- WSeTe, atomically thin sheet, both in-plane lattice constants changed by +0.8%: SevenNet-l3i5 (machine-learned potential) wavenumber of the lowest-lying optical phonon at the Brillouin zone centre (negative if imaginary) 94.83 cm-1
- GaAlP2 [P3m1], at 6 GPa: DFT (PBEsol) wavenumber of the lowest-lying optical phonon at the Brillouin zone centre (negative if imaginary) 63.81 cm-1
- MgGeN2 [P3m1], -0.75% biaxial strain in the (0001) plane: PBE+D3(BJ) wavenumber of the lowest-lying optical phonon at the Brillouin zone centre (negative if imaginary) 152.2 cm-1
- TaAsCl, sheet, +3.2% uniaxial strain along a shortest lattice vector, other dimensions held: PET-MAD-S 1.6 (machine-learned potential) wavenumber of the lowest-lying optical phonon at the Brillouin zone centre (negative if imaginary) 134.7 cm-1
- Ga4Te3S [P3m1], under biaxial strain of -3% in the (0001) plane: PBE+D3(BJ) wavenumber of the lowest-lying optical phonon at the Brillouin zone centre (negative if imaginary) 16.70 cm-1
- PbMgLi2 [P6_3/mmc]: MACE-MPA-0 (machine-learned potential) wavenumber of the lowest-lying optical phonon at the Brillouin zone centre (negative if imaginary) -84.18 cm-1
- ScLaO3 [P-3m1]: DFT (PBE) wavenumber of the lowest-lying optical phonon at the Brillouin zone centre (negative if imaginary) 67.89 cm-1, average electronic part of the relative permittivity 5.033
- β-SnSe [Cmcm], +1.6% biaxial strain in the (010) plane, other dimensions held: rev-vdW-DF2 wavenumber of the lowest-lying optical phonon at the Brillouin zone centre (negative if imaginary) -59.11 cm-1
- c-BN, +3% strain along [111], no Poisson relaxation: DFT-LDA wavenumber of the lowest-lying optical phonon at the Brillouin zone centre (negative if imaginary) 981.8 cm-1
- Ta2Ba4O9 [P6_3/m], under biaxial strain of -1.2% in the (0001) plane: DFT (PBEsol) wavenumber of the lowest-lying optical phonon at the Brillouin zone centre (negative if imaginary) 36.67 cm-1
- HfAl2BaO6 [R32], cell parameters taken from BaAl2TiO6: SevenNet-l3i5 (machine-learned potential) wavenumber of the lowest-lying optical phonon at the Brillouin zone centre (negative if imaginary) -244.8 cm-1
- 3R-InCuO2, (11-20) plane strained biaxially by +2.25%, remaining dimensions unchanged: DFT (PBE) wavenumber of the lowest-lying optical phonon at the Brillouin zone centre (negative if imaginary) 114.6 cm-1
- NbSiC2 [P3m1]: DFT (PBE) wavenumber of the lowest-lying optical phonon at the Brillouin zone centre (negative if imaginary) 84.14 cm-1
- CuCo3 [P4/mmm]: DFT (PBEsol) wavenumber of the lowest-lying optical phonon at the Brillouin zone centre (negative if imaginary) 146.8 cm-1
- WS2, atomically thin sheet, both in-plane lattice constants changed by +1.5%: DFT (PBE) wavenumber of the lowest-lying optical phonon at the Brillouin zone centre (negative if imaginary) 284.4 cm-1
- CuCoAl2 [P4/mmm]: MACE-MPA-0 (machine-learned potential) wavenumber of the lowest-lying optical phonon at the Brillouin zone centre (negative if imaginary) 132.1 cm-1
- InSbSe3 [R3m], (0001) plane strained biaxially by +1.5%, remaining dimensions unchanged: rVV10 wavenumber of the lowest-lying optical phonon at the Brillouin zone centre (negative if imaginary) 40.24 cm-1
- Ga2BAs3 [P3m1], under biaxial strain of +1% in the (0001) plane: r2SCAN meta-GGA wavenumber of the lowest-lying optical phonon at the Brillouin zone centre (negative if imaginary) 60.43 cm-1
- InY6Li [P-6m2]: PET-MAD-S 1.6 (machine-learned potential) wavenumber of the lowest-lying optical phonon at the Brillouin zone centre (negative if imaginary) -34.61 cm-1
- tetragonal VPbO3: DFT (PBEsol) wavenumber of the lowest-lying optical phonon at the Brillouin zone centre (negative if imaginary) 126.2 cm-1
- TiSiO4 [Cmmm], cell parameters taken from GeSiO4: DFT (PBE) wavenumber of the lowest-lying optical phonon at the Brillouin zone centre (negative if imaginary) 131.5 cm-1
- TaSe2, atomically thin sheet, uniaxial strain of +1.5% parallel to the shortest primitive vector: r2SCAN meta-GGA wavenumber of the lowest-lying optical phonon at the Brillouin zone centre (negative if imaginary) 133.8 cm-1
- AlInNSb [R3m]: PET-MAD-S 1.6 (machine-learned potential) wavenumber of the lowest-lying optical phonon at the Brillouin zone centre (negative if imaginary) 69.91 cm-1
- 1T-PtSe2, under biaxial strain of +2% in the (0001) plane: PBE+D3(BJ) wavenumber of the lowest-lying optical phonon at the Brillouin zone centre (negative if imaginary) 153.6 cm-1
- Ti2SrBaO6 [P4mm]: DFT (PBE) wavenumber of the lowest-lying optical phonon at the Brillouin zone centre (negative if imaginary) -99.06 cm-1, average electronic part of the relative permittivity 5.902, n_∞ (orientational average) 2.429, birefringence (n_e − n_o) -0.173; vs expt.: Ba0.5Sr0.5TiO3 (alloy, Pm-3m): electronic permittivity 5.48 (298 K, square of refractive index, film deposited at 50% OMR, refractive index squared), refractive index 2.37 (film, at 600 nm, 298 K)
- SiGe [R-3m], under biaxial strain of -1% in the (0001) plane: GFN1-xTB (tight binding) wavenumber of the lowest-lying optical phonon at the Brillouin zone centre (negative if imaginary) 63.31 cm-1
- Al2InP3 [P3m1], under biaxial strain of -3.6% in the (0001) plane: r2SCAN meta-GGA wavenumber of the lowest-lying optical phonon at the Brillouin zone centre (negative if imaginary) 64.96 cm-1, average electronic part of the relative permittivity 7.935
- Ga3Y [Pm-3m], cell parameters taken from ScGa3: DFT-LDA wavenumber of the lowest-lying optical phonon at the Brillouin zone centre (negative if imaginary) 130.5 cm-1
- OsSe2 [Pnnm]: DFT (PBEsol) wavenumber of the lowest-lying optical phonon at the Brillouin zone centre (negative if imaginary) 108.9 cm-1
- BAlPSb [Pmm2]: PET-OMat-S (machine-learned potential) wavenumber of the lowest-lying optical phonon at the Brillouin zone centre (negative if imaginary) 123.5 cm-1
- MoWTaN3 [R3], under biaxial strain of -1.5% in the (0001) plane: PET-MAD-S 1.6 (machine-learned potential) wavenumber of the lowest-lying optical phonon at the Brillouin zone centre (negative if imaginary) 162.1 cm-1
- SnSi5C6 [P3m1], 4.5 GPa: GFN1-xTB (tight binding) wavenumber of the lowest-lying optical phonon at the Brillouin zone centre (negative if imaginary) 79.17 cm-1